* 2-propanol adsorbed on bare Al(111), coverage 0.91 per nm², intact: r2SCAN+rVV10 min. d(O–Al), adsorbate O to surface Al 2.00 Å, maximum change in C–O bond length upon adsorption 0.039 Å
* MeOH adsorbed on bare amorphous Al2O3, coverage 0.90 per nm², intact: r2SCAN+rVV10 (remark: one small patch, and a learned potential made the glass; at best metastable, as a reacted form is lower in r2SCAN+rVV10) min. d(O–Al), adsorbate O to surface Al 1.93 Å, maximum change in C–O bond length upon adsorption 0.027 Å, maximum change in O–H bond length upon adsorption 0.010 Å, maximum change in C–H bond length upon adsorption -0.009 Å